Calculated properties

When S$_5$Zr (Cmcm) is calculated with rev-vdW-DF2, the density is 3.14 g/cm³ and the density of states at the Fermi level is 0.00 per eV per atom.
When Mo3Ir (Pm-3n) is calculated with r²SCAN, the magnetization M is 0.00 μ_B/atom.